DFT results

With transition-state theory on r2SCAN+rVV10, we obtain for the reaction O-Co(iPr-amd)* + H2 → O-CoH* + HiPr-amd (co-reactant's ligand exchange; following O-H* + Co(iPr-amd)2 → O-Co(iPr-amd)* + HiPr-amd; the grafted Co is bonded to one O and one OH of the surface; iPr-amd = N,N'-diisopropylacetamidinato) on low-cristobalite SiO$_{2}$(101) with 4.9 single silanol groups per square nanometre (1.63 nm² surface cell) (remark: this method missed its lab check on barriers; the products lie above the transition state; the reference surface isn't in its lowest form; the reference surface relaxed to a lower form) a log10 of the number of barrier crossings per second per free site from the gas at 1 Torr, 100 °C of -2.2, a log10 of the number of barrier crossings per second per free site from the gas at 1 Torr, 200 °C of -1.0, a log10 of the number of barrier crossings per second per free site from the gas at 1 Torr, 300 °C of -0.2 and a log10 of the number of barrier crossings per second per free site from the gas at 1 Torr, 400 °C of 0.4.

With ωB97M-V/SMD//B3LYP-D4, we obtain for the first transition state in the aqueous cleavage of the Si-O bond of Si(OH)3-OH by water (2 further explicit waters, in pure water, associative path; at this point: Si-O forms and 2 H transfers) a Wiberg bond index of the Si–O bond to the leaving group of 0.60, an IAO charge on the central Si atom of 1.87 e, an IAO charge on the leaving O of -0.86 e and a Wiberg bond order (WBO) of the forming silicon–oxygen bond of 0.52.

With HSE06 on r2SCAN geometries, we obtain for a Ga atom (bonded to 4 O; 3.74 Å from the defect) at interstitial H (charge -1; as a hydroxyl; nearest metals Ga at 2.5 Å, Ga at 2.8 Å, Ga at 2.8 Å, Ga at 2.8 Å and Zn at 3.2 Å) in Ga-Zn-O in the amorphous phase (Ga:Zn at. ratio 5:1) (remark: such values missed their lab check; a learned potential made the glass; metals trap two of the electrons) a ⁷¹Ga quadrupolar coupling constant C_Q of -30.1 MHz.

Calculations on P at a vacancy trap on the Ti sublattice of TiAlN$_{2}$ (I4$_{1}$/amd) (3 N adjacent to P, one Al atom relocated from its regular position to one of the Ti sites) with r2SCAN yield a net Bader charge of phosphorus of 1.98 e and a P Bader volume of 7.6 Å³.

Calculations on the reaction Si-N + HBr → Si-Br + H-N of one molecule with one Si-N bond in H-containing amorphous SiOCN (11 at.% H, simulated as Si$_{40}$O$_{40}$N$_{18}$C$_{10}$H$_{14}$) (for one 1.78 Å bond taken as typical, with N (3-fold coordinated by Si, at 109° and 126° to the bond) displaced from the attacked Si (coordinated to 1 O, 2 N and 1 C)) with r2SCAN+rVV10 (remark: the glass is a bond-switching model; the attacked bond doesn't fully break) yield a ZPE correction to the barrier measured from the separated reactants (free gas and empty glass) of -0.01 eV and a ZPE(products) − ZPE(free reactant molecule) − ZPE(empty glass) of 0.16 eV.

With harmonic transition-state theory on rev-vdW-DF2, we obtain for the reaction Pt(CH2CHCH2)2* → Pt(CH2CHCH2)* + CH2CHCH2* on Si-terminated PtSi(011) (axes b < a < c) precovered with 3.8 CH3 per nm² (surface cell area 1.58 nm²) (remark: this method missed its lab check on clean surfaces' barriers; the layer rearranges into a higher form than its reference, and a lower one may exist; only an estimate, as no saddle converged; may be too fast, as any rise to the separated fragments isn't counted) a base-10 logarithm of the forward reaction rate constant in s⁻¹ at 200 °C of 9.3, a base-10 logarithm of the forward reaction rate constant in s⁻¹ at 300 °C of 10.0, a base-10 logarithm of the forward reaction rate constant in s⁻¹ at 400 °C of 10.6 and a log10 γ (reaction probability per gas-phase collision with the surface, no blocking by the layer, 300 °C) of 0.0.

With DD-PBE0 on HSE06 geometries, we obtain for Ga on Zr's site next to Ta on Zr's site in monoclinic ZrO2 (P21/c) (charge +1, spin 1/2, about C1 symmetry, nucleus: Zr with 7 O at 2.04 to 2.27 Å, 2.27 Å from the atom with the most spin) (remark: a lower, rearranged state exists) an e²qQ/h (⁹¹Zr) of -33.9 MHz and a Voronoi spin population of the atom of -0.013 electrons.

Calculations on the reactant complex (RC) for the insertion reaction SiCl(CH$_{3}$)$_{3}$ + GeH$_{2}$ → CH$_{3}$Si(CH$_{3}$)$_{2}$GeH$_{2}$Cl in the gas phase (spin singlet) with PBE0-D3(BJ)//ωB97X-D3(BJ) (remark: not checked against measurements) yield an enthalpy relative to the separated reactants at 298 K of -48.6 kJ mol⁻¹.

Calculations on Mo((CH$_{3}$)$_{3}$CN)2Cl$_{2}$* -> Mo(CH$_{3}$C(CH$_{2}$)(CH$_{3}$)N)((CH$_{3}$)$_{3}$CN)Cl$_{2}$* + H* on Mo(110) with 11.4×10¹⁴ Si cm⁻² preadsorbed (surface cell area 1.75 nm²) with rev-vdW-DF2 (remark: this method missed its lab check on clean surfaces' barriers; the surface itself rearranges) yield an E$_{a}$,app (from the gas-phase reactant) of -0.76 eV.

Calculations on CH3C(CH2)NCCH3* dissociating to CH3CNC(CH2)CH2* + H* on Al/Cu-terminated θ-CuAl2(101) with RPBE//rev-vdW-DF2 yield a forward barrier E$_{a}$,fwd, referenced to the adsorbed reactant of 1.10 eV.

With rev-vdW-DF2, we obtain for N in a subsurface interstice of ferromagnetic Ni(111) (most favorable subsurface site in the 2.15–4.3 Å depth range for the most weakly adsorbed atom at a coverage of 4.2 N atoms per nm² (2 per supercell), the rest left on the surface) a maximal host-lattice displacement u$_{max}$ produced jointly by all N atoms in the cell of 0.26 Å and a substrate deformation energy per supercell caused by all its N atoms of 0.58 eV.

Calculations on an O atom (bonded to 3 In; 3.26 Å from the defect) at interstitial H (charge +1; as a hydroxyl; nearest metals In at 2.6 Å, In at 2.7 Å, In at 2.8 Å, In at 2.9 Å and Ga at 3.1 Å) in amorphous InGaZnO_x (In/Ga/Zn molar ratio 4/2/3) with LAK on r2SCAN geometries (remark: such values missed their lab check; a learned potential made the glass) yield a ¹⁷O QCC (C_Q) of 5.20 MHz.

Calculations on a Bi substitutional on Al in monoclinic ScAl7N8 (Cm, monoclinic) (chemically ordered alloy, 2a site, 4 N neighbors, mean bond length 1.91 Å) with DD-RSH-CAM yield a free-to-bound emission linewidth at room temperature (electron capture in charge state +1) of 0.57 eV.

Calculations on Sn on P's site in Ga3AlP4 (P-43m) (an ordered alloy) with DD-RSH-CAM (remark: this method missed its lab check) yield a most positive thermodynamically stable charge state of 1 e and a minimum stable charge state of -1 e.

Calculations on indium segregated at the Cu(111)∥C-terminated 3C-SiC(-1-1-1) coincidence interface (1 solute per 0.72 nm², 13:9 surface unit cell match, twist angle 13.9°, SiC strain -1.4% and -1.4%) with r2SCAN (remark: not checked against measurements; an idealized interface, with no sites tried inside the SiC) yield a free-surface segregation energy of a substitutional solute in copper, segregated to the Cu fracture surface (negative if bound) of -1.23 eV.

With HSE06 at r2SCAN's lattice, we obtain for the (Zn$_\text{In}$ + N$_\text{O}$) complex in bixbyite In$_{2}$O$_{3}$ (charge +3, C1 symmetry, local vibrational mode: the highest of 3) (remark: its lab check passed, but had no case like this) a harmonic vibrational wavenumber of 1224 cm-1.

With LAK on r2SCAN geometries, we obtain for a Zn atom (neighbours O at 1.92, 1.95, 2.15 and 2.44 Å; H at 1.65 Å; nearest metal In at 3.03 Å; 1.65 Å from the defect) at interstitial H (charge -1; as H on metal; nearest metals Zn at 1.6 Å, Ga at 1.7 Å, Ga at 3.2 Å, Ga at 3.5 Å and Zn at 3.6 Å) in amorphous InGaZnO_x (In/Ga/Zn molar ratio 2/3/1) (remark: such values missed their lab check; a learned potential made the glass; usually not the lowest form at this charge; the sign means little, as η is near 1) a nuclear quadrupole coupling constant C_Q of ⁶⁷Zn of 27.0 MHz and an electric field gradient asymmetry parameter of 0.92.

With PBEsol on HSE06 geometries, we obtain for Al on La's site next to interstitial O in hexagonal La2O3 (P-3m1) (charge +1, spin 1/2, about C1 symmetry, nucleus: La with 7 O at 2.34 to 2.82 Å, 5.02 Å from the atom with the most spin) (remark: the isotropic part lacks core polarization) an isotropic hyperfine constant a$_{iso}$ of ¹³⁹La of 12.9 MHz and a ¹³⁹La dipolar hyperfine term A$_{dip}$ (A∥ = A$_{iso}$ + 2A_dip) of 3.01 MHz.

With B3LYP-D4/C-PCM, we obtain for the transition state in the aqueous oxidation of the Ge-Ge bond of GeH3-GeH3 (a cluster model of germanium) by H2O2 with HF (3 further explicit waters, etchant at 1 mol/L, its parts already together, one-step oxidation; at this point: 2 Ge-O bonds form, Ge-Ge breaks, O-O breaks and H transfer) a length of the Ge–Ge bond to the leaving group of 2.615 Å, an unsigned wavenumber of the imaginary mode of 713 cm-1, an incipient Ge–O bond length of 2.390 Å and an angle between the forming bond and the leaving-group bond of 57 deg.

Calculations on diffusion of the interstitial O along the coincidence interface of Al3Sc(111) with Ti(0001) (1:4 coincidence cell, rotation angle 0°, Ti strained by -1.6% and -1.6%) with RPBE (remark: the same calculation in r2SCAN missed its lab check; an idealized interface; the defect probably lies lower away from the interface) yield a segregation energy relative to the same defect in bulk Al$_{3}$Sc (negative = favourable) of -1.42 eV.

Calculations on a Ni$_\text{Al}$ center in corundum (Al$_{2}$O$_{3}$) (charge -2, spin 1/2, about C1 symmetry, nucleus: Al with 6 O at 1.81 to 2.07 Å, 2.76 Å from the atom with the most spin) with r2SCAN on HSE06 geometries (remark: the sign means little, as η is near 1) yield a ²⁷Al nuclear quadrupole coupling constant (NQCC) of 2.79 MHz.

With LC-ωPBE-D3(BJ)/SMD//B3LYP-D4, we obtain for aqueous Si–C hydrolysis by H2O in SiC or SiCO modeled as a SiF$_{3}$-CH$_{2}$Si(OH)$_{3}$ cluster (associative mechanism, in pure water, 3 extra water molecules treated explicitly) (remark: this method missed its lab check; the change with temperature is unreliable) a log10 of the reaction rate per bond in 1/s from the Eyring equation for pure water at 80 °C of -11.4 and a log10 of the reaction rate per bond in 1/s from the Eyring equation for pure water at 160 °C of -8.5.

Calculations on the (001) surface of Ti2N (P42/mnm) (anti-rutile-type structure, 18.1 Å slab, relaxed in the 1×1 cell, cut between atomic planes 1.51 Å apart, with Ti and N outermost on both sides, for the outermost N atom) with r2SCAN (remark: r2SCAN probably overstates the clean faces' magnetism) yield an atomic displacement along the outward surface normal from the bulk-truncated position of -0.04 Å, a displacement parallel to the surface from the ideal bulk site of 0.00 Å, a net Bader charge of -1.70 e, a minimum N-Ti distance of 1.926 Å and an on-site magnetic moment m of 0.00 Bohr magnetons.

Calculations on an La atom inserted into amorphous Ti$_{38}$B$_{25}$N$_{37}$ (relaxed from the largest voids, site-averaged) with RPBE on r2SCAN geometries (remark: the same calculation in r2SCAN missed its lab check; a learned potential made the glass; other atoms move most in some hops; single hops understate the barrier to diffusion) yield a smallest single-jump activation barrier of 1.92 eV and an E$_{sol}$ at the TS of the minimum-barrier hop (vs. bulk La) of 1.93 eV.